Computed values

crystal, symmetry, theory, result
InRuNi2C, "P4/mmm, no. 123", r2SCAN, elastic constant C33 479.7 GPa; elastic constant C44 76.93 GPa; Poisson's ratio (Hill average) 0.324; longitudinal speed of sound in a polycrystal 5.994 km/s; transverse speed of sound in a polycrystal 3.060 km/s; elastic Debye temperature 444.6 K
Ca2OPo, "P4/nmm, no. 129", r2SCAN, elastic constant C33 90.58 GPa; elastic constant C44 18.96 GPa; Poisson's ratio (Hill average) 0.295
Sc2AgCu2, I4/mmm, PBEsol, elastic constant C33 129.1 GPa; elastic constant C44 50.78 GPa; Poisson's ratio (Hill average) 0.334; longitudinal speed of sound in a polycrystal 4.864 km/s; transverse speed of sound in a polycrystal 2.427 km/s; elastic Debye temperature 318.5 K
Cs4RbAuO2S, P4/mmm, PBEsol, elastic constant C33 58.89 GPa; elastic constant C44 5.06 GPa; Poisson's ratio (Hill average) 0.334; longitudinal speed of sound in a polycrystal 2.705 km/s; transverse speed of sound in a polycrystal 1.351 km/s; elastic Debye temperature 138.4 K
B2PSb, "R3m, no. 160", r2SCAN, elastic constant C33 327.4 GPa; elastic constant C44 104.5 GPa; Poisson's ratio (Hill average) 0.154; Vickers hardness (empirical estimate) 17.36 GPa; longitudinal speed of sound in a polycrystal 7.592 km/s; transverse speed of sound in a polycrystal 4.855 km/s
ordered Sn2CTe0.5Se0.5, "P-6m2, no. 187", r2SCAN, elastic constant C33 136.4 GPa; elastic constant C44 43.46 GPa; Poisson's ratio (Hill average) 0.318; longitudinal speed of sound in a polycrystal 4.194 km/s; transverse speed of sound in a polycrystal 2.165 km/s; elastic Debye temperature 264.6 K
Sc3Au2Ag, "P4/mmm, no. 123", PBEsol, elastic constant C33 143.6 GPa; elastic constant C44 54.17 GPa; Poisson's ratio (Hill average) 0.329; longitudinal speed of sound in a polycrystal 4.196 km/s; transverse speed of sound in a polycrystal 2.117 km/s; elastic Debye temperature 264.6 K
ScPt5Sb, "P4/mmm, no. 123", r2SCAN, elastic constant C33 262.3 GPa; elastic constant C44 85.31 GPa; Poisson's ratio (Hill average) 0.328; longitudinal speed of sound in a polycrystal 4.321 km/s; transverse speed of sound in a polycrystal 2.184 km/s; elastic Debye temperature 281.9 K
Ti2RuC, P63/mmc, PBEsol, elastic constant C33 413.9 GPa; elastic constant C44 35.73 GPa; Poisson's ratio (Hill average) 0.344; longitudinal speed of sound in a polycrystal 6.781 km/s; transverse speed of sound in a polycrystal 3.304 km/s; elastic Debye temperature 478.7 K
W4Nb5, P-3m1, PBEsol, elastic constant C33 352.1 GPa; elastic constant C44 91.68 GPa; Poisson's ratio (Hill average) 0.357; longitudinal speed of sound in a polycrystal 5.045 km/s; transverse speed of sound in a polycrystal 2.377 km/s; elastic Debye temperature 312.4 K
Mg4LaAl3, "P4/mmm, no. 123", PBEsol, elastic constant C33 83.80 GPa; elastic constant C44 34.18 GPa; Poisson's ratio (Hill average) 0.259; longitudinal speed of sound in a polycrystal 5.600 km/s; transverse speed of sound in a polycrystal 3.195 km/s; elastic Debye temperature 368.4 K
Cu2GaScO4, "P-3m1, no. 164", PBEsol, elastic constant C33 440.7 GPa; elastic constant C44 22.95 GPa; Poisson's ratio (Hill average) 0.353; longitudinal speed of sound in a polycrystal 6.401 km/s; transverse speed of sound in a polycrystal 3.054 km/s; elastic Debye temperature 449.3 K
Ca4BiSe2Cl, "I4/mmm, no. 139", HSE06, elastic constant C33 76.36 GPa; elastic constant C44 21.99 GPa; Poisson's ratio (Hill average) 0.229; longitudinal speed of sound in a polycrystal 4.304 km/s; transverse speed of sound in a polycrystal 2.553 km/s; elastic Debye temperature 276.2 K
RhPdAs, P4/nmm, HSE06, elastic constant C33 319.6 GPa; elastic constant C44 29.04 GPa; Poisson's ratio (Hill average) 0.370; longitudinal speed of sound in a polycrystal 4.809 km/s; transverse speed of sound in a polycrystal 2.185 km/s; elastic Debye temperature 295.2 K
SrSbAsO6, P312, PBEsol, elastic constant C33 121.5 GPa; elastic constant C44 43.59 GPa; median energy of the optical transitions 9.425 eV; Poisson's ratio (Hill average) 0.289; longitudinal speed of sound in a polycrystal 5.887 km/s; transverse speed of sound in a polycrystal 3.207 km/s
ordered WS0.5Se1.5, "P3m1, no. 156", rev-vdW-DF2, elastic constant C33 50.62 GPa; elastic constant C44 17.59 GPa; Poisson's ratio (Hill average) 0.201